Formula, Symmetry, System, Theory, Remark, Result
Ca2AlNbO6, Fm-3m, on the lattice of Sr2AlNbO6, HSE06, -, Poisson's ratio (Hill average) 0.241; longitudinal speed of sound in a polycrystal 8.319 km/s; transverse speed of sound in a polycrystal 4.861 km/s; elastic Debye temperature 706.2 K
Ge6SiSn5, P3m1, (0001) plane strained biaxially by -3%, PBEsol, -, "density of states within about 0.4 eV of the Fermi level 0.113 states/eV per atom; energy relative to the unstrained cell 21.36 meV/atom; mean in-plane stress, positive in tension -4.217 GPa"
Co4Pt4Ni, I4/mmm, -, SevenNet-0 (machine-learned potential), -, formation energy 0.0 eV/atom
PdPt5, P4/mmm, -, r2SCAN, -, volume 15 Å³/atom
AlIrZr, P-62m, -, PBEsol, -, density of states within about 0.2 eV of the Fermi level 0.584 states/eV per atom
Fe2O12Te3, P21/c, -, HISS, not the ground state, calculated band gap 4.7 eV
In2Pt5Sc, I4/mmm, "+1.5% biaxial strain in (001), no Poisson relaxation", r2SCAN, -, "density of states within about 0.2 eV of the Fermi level 0.259 states/eV per atom; energy relative to the unstrained cell 8.893 meV/atom; mean in-plane stress, positive in tension 5.522 GPa"
FePtSe4, P21/c, fixed FeNiSe4 cell, PBEsol, -, bulk modulus 187 GPa